First-principles data

Calculations on the CaMn2NP(100) surface in Cmcm (7.1 Å thick) with r2SCAN (remark: doubtful) yield a spin polarization ratio near the Fermi energy of 0.61 %.